According to DFT-PBEsol, RbScO2 (space group I-42d) has a bulk elastic modulus of 49 GPa.